TiCoC in P-62m was studied in r2SCAN, where its plasma frequency equals 2.14 eV, its rms Fermi velocity equals 2.48 ×10⁵ m/s, its resistivity times mean free path equals 28.9 ×10⁻¹⁶ Ω m², its lowest plasma frequency equals 1.97 eV, its highest plasma frequency equals 2.44 eV and its resistivity times mean free path along best axis equals 24.7 ×10⁻¹⁶ Ω m².

Within r2SCAN shifted to the HSE06 gap, monoclinic AmI$_{2}$·2H$_{2}$O in C2/c, No. 15 is found to have a refractive index at 589 nm (perpendicular to the ab plane) of 1.93, a refractive index at 589 nm (along b) of 2.05 and a refractive index at 589 nm (along a) of 2.10.

orthorhombic Rb$_{2}$Ce$_{2}$Te$_{5}$ in Cmce, No. 64 was studied in r2SCAN+rVV10, where its field gradient Vzz (Rb) equals -2.65 ×10²¹ V/m², its field gradient's asymmetry (Rb) equals 0.85, its quadrupole coupling size (Rb) equals 8.54 MHz and its highest NQR line (Rb) equals 4.75 MHz.

tetragonal CaAu$_{2}$GaGe in P4/nmm, No. 129 was studied in r2SCAN, where its quadrupole coupling size (Ga) equals 7.96 MHz, its highest NQR line (Ga) equals 3.98 MHz, its field gradient Vzz (Ge) equals 1.04 ×10²¹ V/m², its field gradient's asymmetry (Ge) equals 0.00, its quadrupole coupling size (Ge) equals 4.91 MHz and its highest NQR line (Ge) equals 0.819 MHz.

tetragonal VWRu$_{2}$ in P4/mmm, No. 123 was studied in r2SCAN, where its mean Bader basin volume (V) equals 8.6 Å³, its mean Bader basin volume (W) equals 15.1 Å³ and its mean Bader basin volume (Ru) equals 16.3 Å³.

monoclinic AgVTe$_{4}$ in C2/m, No. 12 was studied in r2SCAN+rVV10, where its magnetic moment equals 0.00 μB/atom.

Within r2SCAN, rhombohedral Ag$_{8}$ZnGa$_{6}$ in R-3, No. 148 is found to have a field gradient Vzz (Zn) of -5.78 ×10²¹ V/m², a field gradient's asymmetry (Zn) of 0.00, a quadrupole coupling size (Zn) of 17.1 MHz, a highest NQR line (Zn) of 5.12 MHz, a field gradient Vzz (Ga) of -6.31 ×10²¹ V/m² and a field gradient's asymmetry (Ga) of 0.61.

Within r2SCAN, Cu3RhF9 in Cc is found to have a formation energy of -1.71 eV/atom.

Within r2SCAN, tetragonal Sc$_{3}$IrPd$_{2}$ in P4/mmm, No. 123 is found to have a unscreened plasma energy of free electrons of 5.55 eV, a least unscreened plasma energy over polarisations of 5.10 eV, a lowest plasmon of 11.19 eV, a plasmonic quality −ε1/ε2 at 633 nm of 0.41, a sunlight absorbed by an opaque piece of 40 % and a daylight through a 10 nm film of 46 %.

Within r2SCAN, trigonal Ca$_{2}$MgGa$_{6}$ in P-3m1, No. 164 is found to have an interband ε2 (0.5 eV) of 109, an interband ε2 (0.75 eV) of 73, an interband ε2 (1 eV) of 60, an interband ε2 (1.25 eV) of 40, an interband ε2 (1.5 eV) of 27 and an interband ε2 (2 eV) of 20.

monoclinic Li$_{4}$FeNbO$_{6}$ in C2, No. 5 was studied in r2SCAN+U shifted to the HSE06 gap, where its onset of direct absorption at 1 per μm equals 3.90 eV, its calculated onset above band gap equals 0.13 eV, its onset of direct absorption at 10 per μm equals 4.71 eV, its direct absorption at 589 nm equals 0.00 per μm and its efficiency of an ideal solar cell 0.5 μm thick by direct absorption equals 0.1 %.

monoclinic Ca$_{2}$FeNb$_{2}$O$_{8}$ in C2/c, No. 15 was studied in r2SCAN+U, where its Curie Weiss temperature equals 7.0 K.

arsenopyrite-type iridium pernitride was studied in r2SCAN, where its cohesive energy with spin-orbit coupling equals 5.01 eV/atom.

orthorhombic YInGe in Cmcm, No. 63 was studied in r2SCAN, where its reflectance (450 nm) equals 58 %, its reflectance (550 nm) equals 58 %, its reflectance (633 nm) equals 60 % and its reflectance (650 nm) equals 59 %.

Rb2CoMnCl6 in R-3m was studied in r2SCAN+U, where its electron mass (in the ab plane) equals 19 m_e.

rhombohedral Ga$_{2}$AlCrO$_{6}$ in R3, No. 146 was studied in r2SCAN+U, where its electron mass (in the ab plane) equals 3.5 m_e and its electron mass (along c) equals 3.4 m_e.

Within r2SCAN, rhombohedral Sr$_{2}$Pd$_{3}$Cu in R-3m, No. 166 is found to have a mean interband ε2 from 800 to 2500 nm of 25.

trigonal YGaSn in P3m1, No. 156 was studied in r2SCAN, where its states at the Fermi level equals 0.049 per eV per atom.

Within r2SCAN, tetragonal Ru$_{2}$TiIn in P4/mmm, No. 123 is found to have a quadrupole coupling size (Ti) of 11.0 MHz, a highest NQR line (Ti) of 2.35 MHz, a field gradient Vzz (In) of -0.92 ×10²¹ V/m², a field gradient's asymmetry (In) of 0.00, a quadrupole coupling size (In) of 17.1 MHz and a highest NQR line (In) of 2.85 MHz.

trigonal La$_{2}$Cu$_{7}$Al$_{12}$ in P-3, No. 147 was studied in r2SCAN, where its elastic constant (C11) equals 155 GPa, its elastic constant (C12) equals 83.8 GPa, its elastic constant (C13) equals 58.6 GPa, its elastic constant (C33) equals 166 GPa, its elastic constant (C44) equals 46.5 GPa and its elastic constant (C14) equals -16.2 GPa.

Within r2SCAN+rVV10, monoclinic BiInSeS$_{2}$ in P2$_{1}$/m, No. 11 is found to have an electron mass within layers of 0.38 m_e, an electron density of states mass of 0.59 m_e, an effective density of conduction states at 300 K of 1.1e+19 per cm³, a distance to the next conduction band of 0.47 eV, a hole mass of 0.94 m_e and a hole mass within layers of 0.92 m_e.

Within r2SCAN+U, olivine iron phosphate is found to have a Neel temperature of 102 K, a mean field temperature of 125 K, a Curie Weiss temperature of -121 K, a magnon bandwidth of 13 meV and a fastest magnon speed of 6.3 km/s. In the lab, it shows a Néel temperature of 114 K (η (heterosite), magnetic susceptibility). In the lab, FePO4 (trigonal, P3121) shows a Curie-Weiss temperature of -60 K.

monoclinic Na$_{5}$NpS$_{5}$ in C2/m, No. 12 was studied in r2SCAN, where its electron effective mass equals 5.80 m_e.

Y2Ag2Al in Immm was studied in r2SCAN, where its electrons per atom (filled shells, Y 4d) equals 2.0, its band centre from the Fermi level (filled shells, Y 4d) equals -1.93 eV, its electrons per atom (filled shells, Ag 4d) equals 9.7, its band centre from the Fermi level (filled shells, Ag 4d) equals -5.59 eV, its electrons per atom (filled shells, Al 3p) equals 2.8 and its band centre from the Fermi level (filled shells, Al 3p) equals -2.21 eV.

YbZrAs2 in R-3m was studied in r2SCAN, where its nearest neighbours (Zr–As) equals 2.75 Å and its nearest neighbours (Yb–As) equals 2.86 Å.

Within r2SCAN+U shifted to the HSE06 gap, orthorhombic Sr(VO)$_{2}$(PO$_{4}$)$_{2}$ in Fdd2, No. 43 is found to have a refractive index at 589 nm (along a) of 2.02, a refractive index at 589 nm (along b) of 1.84 and a refractive index at 589 nm (along c) of 1.90.

Ca5Pd in Pnma was studied in r2SCAN, where its volume equals 35.6 Å³/atom.

AgCu3F7 in P-1 was studied in r2SCAN, where its magnetic moment equals 0.00 μB/atom.

V6RhAs in Pm-3 was studied in r2SCAN, where its field gradient Vzz (V) equals 3.60 ×10²¹ V/m², its field gradient's asymmetry (V) equals 0.62, its quadrupole coupling size (V) equals 4.53 MHz, its highest NQR line (V) equals 0.932 MHz, its field gradient Vzz (Rh) equals 0.00 ×10²¹ V/m² and its field gradient Vzz (As) equals 0.00 ×10²¹ V/m².

Within r2SCAN+rVV10, triclinic C$_{9}$H$_{11}$FN$_{6}$O$_{2}$ in P-1, No. 2 is found to have a mean Bader charge (C) of 0.87 e, a mean Bader charge (H) of 0.31 e, a mean Bader charge (O) of -1.27 e, a mean Bader charge (N) of -1.34 e and a mean Bader charge (F) of -0.69 e.

orthorhombic YPdSi$_{2}$ in Pnma, No. 62 was studied in r2SCAN, where its mean Bader basin volume (Y) equals 15.2 Å³, its mean Bader basin volume (Pd) equals 19.9 Å³ and its mean Bader basin volume (Si) equals 17.8 Å³.

tetragonal TlNi$_{2}$Se$_{2}$ in I4/mmm, No. 139 was studied in r2SCAN, where its elastic constant (C11) equals 91.0 GPa, its elastic constant (C12) equals 29.3 GPa, its elastic constant (C13) equals 33.1 GPa, its elastic constant (C33) equals 60.9 GPa, its elastic constant (C44) equals 14.0 GPa and its elastic constant (C66) equals 32.4 GPa.